First-principles data

DFT-r2SCAN run on arsenic diffusion along the Σ5 (210)[001] symmetric tilt grain boundary in fcc rhodium (remark: this method missed its lab check) finished: activation energy including any defect formation (along [001]) = 1.56 eV, activation energy including any defect formation (along [1-20]) = 2.17 eV, activation energy in the easiest direction minus the bulk's = -1.18 eV, activation energy in the easiest direction minus the bulk's, plus the segregation energy = -2.45 eV
DFT-PBEsol run on ruthenium diffusion along the Σ5 (210)[001] symmetric tilt grain boundary in fcc iridium (remark: the same calculation in r2SCAN missed its lab check) finished: activation energy including any defect formation (along [001]) = 3.03 eV, activation energy including any defect formation (along [1-20]) = 3.41 eV
DFT-PBEsol run on Cl diffusion in the fcc Cu matrix, away from grain boundaries (remark: the same calculation in r2SCAN missed its lab check) finished: activation energy including any defect formation = 1.60 eV
RPBE run on C diffusion along the Σ7 (21-30)[0001] symmetric tilt grain boundary in hcp Ru (remark: the same calculation in r2SCAN missed its lab check) finished: activation energy including any defect formation (along [0001]) = 0.68 eV, activation energy including any defect formation (along [4-510]) = 1.68 eV, activation energy in the easiest direction minus the bulk's = -0.72 eV, activation energy in the easiest direction minus the bulk's, plus the segregation energy = -1.85 eV